r²SCAN+D3(BJ)-ATM run on trigonal silver fulminate (AgCNO), at p = 12 GPa (remark: without LO-TO splitting) finished: highest phonon wavenumber at q = 0 (without LO–TO splitting) = 2240 1/cm